Simulation summary

CH2CHCH on Al/Ir-terminated IrAl(110) with 5.9 preadsorbed Al(CH3) per nm², simulation cell of 1.02 nm² in the surface plane
functional: optB88-vdW//rev-vdW-DF2
remark: the same calculation in rev-vdW-DF2 missed its lab check on clean surfaces
energy of formation from CH4(g) and H2(g): 4.12 eV
weakening of adsorption relative to the clean surface (positive if weaker): 1.27 eV

monoclinic Ga2O3, Sr at the Ga position, charge +2, spin 3/2, on the Ga site with 6 O at a mean 2.00 Å, about Cs symmetry, nucleus: Ga with 4 O at 1.81 to 1.88 Å, 1.88 Å from the atom with the most spin, mean of 2 alike
functional: HSE06 hybrid DFT
remark: a lower, rearranged state exists; a state with opposed spins is lower; the ground state is unsure; the isotropic part lacks core polarization
A_iso(⁶⁹Ga): -20.0 MHz
dipolar hyperfine coupling T(⁶⁹Ga) (A∥ = A_iso + 2T): 0.49 MHz